{"formula": "Ni2Be", "sg": "No. 62", "xc": "r2SCAN, harmonic", "minimum optical phonon frequency at q = 0 (r2SCAN, imaginary given as negative) [cm-1]": 120, "highest zone-centre mode frequency from r²SCAN, neglecting LO–TO splitting [cm-1]": 515, "lowest phonon frequency at cell-doubling wave vectors from r2SCAN (negative values denote imaginary modes) [cm-1]": 64, "largest-magnitude imaginary frequency in the r2SCAN phonon spectrum (shown as negative, 0 if none) [cm-1]": 0, "r²SCAN maximum phonon frequency ω_max [cm-1]": 515, "average phonon frequency (r2SCAN) [cm-1]": 291}